Simulation summary

## NH$_{3}$* decomposition to NH$_{2}$* and H* on the (111) face of rhodium carrying 1.9 acetylacetonate groups per square nanometer, 1.57 nm² cell, acac: acetylacetonate
harmonic transition-state theory on RPBE//rev-vdW-DF2 results
remark: any barrier to entering the layer is left out
log10 of the probability of reaction per impinging gas molecule at 300 °C, provided the layer does not block it: -10.7

## the reaction Cu(dmap)2* → Cu(CH3N(CH3)CH2C(CH3)O)(dmap)* + H* on Al-terminated θ-CuAl2(001) precovered with 3.8 CH3 per nm², 1.83 nm² cell, dmap: 1-dimethylamino-2-propoxide
harmonic transition-state theory on RPBE//rev-vdW-DF2 results
remark: the barrier may be too high, as the path starts above the reactants' lowest state; the surface itself rearranges; the layer rearranges into a higher form than its reference, and a lower one may exist; the search may have missed a lower arrangement of the layer; may be too fast, as any rise to the separated fragments isn't counted
log10 of the probability of reaction per impinging gas molecule at 300 °C, provided the layer does not block it: -6.5

## the reaction SiH4* → SiH3* + H* on Mo(110) precovered with 3.6 Br per nm², 1.12 nm² cell
harmonic transition-state theory on rev-vdW-DF2 results
remark: this method missed its lab check on clean surfaces' barriers
log10 of the probability of reaction per impinging gas molecule at 300 °C, provided the layer does not block it: 0.0

## O$_{2}$_ad → 2 O_ad on Ru(10$\bar{1}$5) with a preadsorbed O layer of 8.9 atoms nm⁻², in-plane cell area 1.35 nm²
harmonic transition-state theory on optB88-vdW//rev-vdW-DF2 results
remark: the same calculation in rev-vdW-DF2 missed its lab check on clean surfaces' barriers; the layer rearranges into a higher form than its reference, and a lower one may exist; the search may have missed a lower arrangement of the layer; any barrier to entering the layer is left out
log10 of the probability of reaction per impinging gas molecule at 300 °C, provided the layer does not block it: 0.0

## decomposition of TiI4* to TiI3* + I* over silicon-terminated C54 TiSi2(111) with additional preadsorbed silicon (8.8 atoms/nm²), 1.36 nm² surface supercell
harmonic transition-state theory on RPBE//rev-vdW-DF2 results
remark: may be too fast, as any rise to the separated fragments isn't counted
reactive sticking coefficient at 300 °C (log10): -11.8

## bond cleavage in CO$_{2}$* forming CO* + O* on Si-terminated tetragonal MoSi$_{2}$(112) after preadsorption of 7.3 O atoms nm⁻², in-plane cell area 1.24 nm²
harmonic transition-state theory on r2SCAN+rVV10//rev-vdW-DF2 results
remark: the same calculation in rev-vdW-DF2 missed its lab check on clean surfaces' barriers; the layer has a lower arrangement that the search missed; the surface itself rearranges; counts from the reactant's rearranged layer; the top may be too high, as its layer is in a higher form than the reactant's; may include a further rebuilding of the surface; any barrier to entering the layer is left out; only an estimate, as no saddle converged
log10 of the probability of reaction per impinging gas molecule at 300 °C, provided the layer does not block it: 0.0

## reaction Ir(EtCp)(cod)* → Ir(cod)* + (EtCp)* on Ir(111) precovered with 5.0 O per nm², 1.61 nm² cell, cod: 1,5-cyclooctadiene
harmonic transition-state theory on optB88-vdW//rev-vdW-DF2 results
remark: the same calculation in rev-vdW-DF2 missed its lab check on clean surfaces' barriers; any barrier to entering the layer is left out; the saddle is mainly another motion than the bond's breaking; may be too fast, as any rise to the separated fragments isn't counted
log10 of the probability of reaction per impinging gas molecule at 300 °C, provided the layer does not block it: 0.0

## the reaction CH3CH2I* → CH2CH2I* + H* on Cu(111)
harmonic transition-state theory on RPBE//rev-vdW-DF2 results
remark: a reactant or product has no intact minimum
reactive sticking coefficient at 300 °C (log10): -18.6